K16LiV8Mn7H48 in P-3m1 by r2SCAN+rVV10 => largest local moment 3.79 μB, μ_0M_s 0.16 T, magnitude of the spin polarization at the Fermi level 100 %
MnIrB in Pnma by r2SCAN => largest local moment 3.58 μB, μ_0M_s 0.00 T, magnitude of the spin polarization at the Fermi level 0.00 %, lowest energy among non-FM spin configurations, referenced to FM -172.8 meV per magnetic atom
MnAl2VSe5 in P3m1 by r2SCAN => largest local moment 4.33 μB, μ_0M_s 0.00 T, lowest energy among non-FM spin configurations, referenced to FM -91.4 meV per magnetic atom
Mn3Ir5 in Cmmm by r2SCAN => largest local moment 3.52 μB, μ_0M_s 0.22 T, magnitude of the spin polarization at the Fermi level 49 %, lowest energy among non-FM spin configurations, referenced to FM -201 meV per magnetic atom